crystal & system & method & remark & energy above the polar Pca2_1 film [meV per formula unit] \\
\hline
Y-doped tetragonal (P42/nmc) Hf0.5Zr0.5O2 with Y on 6.25% of cation sites and compensating vacancies on 1.56% of O sites & film constrained in plane to the (111) net of the polar phase, biaxially strained by -1%, own lowest-energy orientation, alloy modeled by one Hf15Zr15Y2O63 SQS & GGA-PBEsol & the same calculation in r2SCAN+rVV10 missed its lab check & 13.3 \\